r2SCAN+U gives CuZnRhO4 (Imma) a Cu atomic magnetic moment μ(Cu) of 0.63 μ_B and a Rh atomic magnetic moment μ(Rh) of -0.43 μ_B.